Q: What does r²SCAN give for the bcc Ta symmetric tilt GB (Σ57, rotation axis [1-10], GB plane (558)) (remark: not checked against measurements)?
A: The work of cleaving the perfect crystal on the boundary's planes is 5.89 J/m².